Sr₄O₃ (space group P4̄3m) by evGW@r2SCAN → calculated band gap 1.0 eV
La2O3 (space group R-3c) by PBEsol → calculated band gap 3.7 eV; vs measured: La2O3 (P-3m1): band gap = 6.0 eV